At the r2SCAN+U level, the (20-1) surface of KNiGa2(PO4)3·2H2O (C2/c) (outermost layer O, subsurface O, O and O) shows an atom-projected moment m of the Ni atoms closest to the surface of 1.69 μB.
According to r2SCAN, the (110) surface of Pd2V (Immm) (outermost layer Pd2V, subsurface Pd2V) has an atom-projected moment m of the V atoms closest to the surface of 2.11 μB.
According to r2SCAN, the (10-10) surface of CePdAs (P63/mmc) (ending in half a plane of Ce over PdAs) has an atom-projected moment m of the Ce atoms closest to the surface of 1.02 μB.
According to r2SCAN+U, the (001) surface of CrO7P2Sr (P2_1/c) (outermost layer O, subsurface Sr) has an atom-projected moment m of the Cr atoms closest to the surface of 2.99 μB.
According to r2SCAN, the (011) surface of Cu3(AsO4)2 (P-1) (ending in Cu over O) has an atom-projected moment m of the Cu atoms closest to the surface of 0.60 μB.
At the r2SCAN level, the (001) surface of B4CeOs4 (P4_2/n) (outermost layer Os2B2, subsurface Ce) shows an atom-projected moment m of the Ce atoms closest to the surface of 0.92 μB.
At the r2SCAN level, the (110) surface of OsV (Pm-3m) (outermost layer OsV, subsurface OsV) shows an atom-projected moment m of the V atoms closest to the surface of 0.45 μB.
At the r2SCAN level, the (100) surface of cubic Laves phase uranium dialuminide (outermost layer half a layer of U, subsurface 2 Al) shows an atom-projected moment m of the U atoms closest to the surface of 2.71 μB.
According to r2SCAN+rVV10, the (100) surface of CGd3I3 (P2_1/m) (outermost layer 2 I, subsurface Gd) has an atom-projected moment m of the Gd atoms closest to the surface of 7.02 μB.
According to r2SCAN, the (011) surface of weberite-type Gd3NbO7 (Cmcm) (outermost layer O, subsurface 2 O) has an atom-projected moment m of the Gd atoms closest to the surface of 6.83 μB.
According to r2SCAN+U+rVV10, the (10-13) surface of CdI2-type VI2 (P-3m1) (ending in I over I, V and I) has an atom-projected moment m of the V atoms closest to the surface of 2.67 μB.
At the r2SCAN level, the (110) surface of AgCr4GaS8 (F-43m) (outermost layer S (out of CrS), subsurface Cr (out of CrS), S, AgGaCr2S4, S and CrS) shows an atom-projected moment m of the Cr atoms closest to the surface of 2.71 μB.
According to r2SCAN, the (001) surface of Ba3Ir2O9Sr (C2/c) (outermost layer half a layer of BaO, subsurface O and Ir) has an atom-projected moment m of the Ir atoms closest to the surface of 0.98 μB.
According to r2SCAN+U, the (010) surface of FeVO4·H2O (P-1) (outermost layer H (out of OH), subsurface O, H, O (out of OH) and Fe) has an atom-projected moment m of the Fe atoms closest to the surface of 3.86 μB.
At the r2SCAN level, the (31-1) surface of Nb2Cr2C3 (C2/m) (ending in Cr over Nb2C3) shows an atom-projected moment m of the Cr atoms closest to the surface of 2.07 μB.
At the r2SCAN level, the (111) surface of Sr3CaCu4O8 (Pmmm) (ending in half a plane of SrO over CuO, SrO, CuO and CaO) shows an atom-projected moment m of the Cu atoms closest to the surface of 0.09 μB.
According to r2SCAN, the (11-21) surface of Ru3Si2Y (P6/mmm) (outermost layer half a layer of Ru, subsurface YRu2Si2) has an atom-projected moment m of the Ru atoms closest to the surface of 0.94 μB.
At the r2SCAN level, the (0001) surface of FeGa2Hf6 (P-62m) (outermost layer half a layer of Hf3Fe, subsurface Hf3Ga2) shows an atom-projected moment m of the Fe atoms closest to the surface of 2.34 μB.
At the r2SCAN+U level, the (10-1) surface of F6InVZn (C2) (outermost layer F, subsurface ZnInVF4) shows an atom-projected moment m of the V atoms closest to the surface of 1.44 μB.
According to r2SCAN, the (001) surface of N2SbU2 (I4/mmm) (outermost layer half a layer of Sb, subsurface U) has an atom-projected moment m of the U atoms closest to the surface of 1.35 μB.
At the r2SCAN+U level, the (010) surface of MoO4Sr2 (Pbca) (outermost layer O, subsurface Sr) shows an atom-projected moment m of the Mo atoms closest to the surface of 1.02 μB.
According to r2SCAN, the (100) surface of NaCu(SO4)F (C2/c) (ending in O over O and NaCuSF) has an atom-projected moment m of the Cu atoms closest to the surface of 0.71 μB.
At the r2SCAN level, the (001) surface of CoY3 (Pnma) (outermost layer Co, subsurface Y) shows an atom-projected moment m of the Co atoms closest to the surface of 0.14 μB.
At the r2SCAN+U level, the (100) surface of nickel(II) niobate (P4_2/mnm) (outermost layer 3 O, subsurface NiNb2) shows an atom-projected moment m of the Ni atoms closest to the surface of 1.68 μB.